compound & symmetry & theory & result \\
\hline
La2NiP & Pnma & BEEF-vdW & energy of formation -0.94 eV per atom \\
GaRu₂U₂ & P4/mbm & DFT-LDA & density of states within about 0.2 eV of the Fermi level 1.596 states/eV per atom \\